Computed values

We ran r²SCAN+U on monoclinic CsCrUO$_{6}$ (P2$_{1}$/c) and found that its separation of the two highest valence bands in the VBM spin channel is 0.22 eV.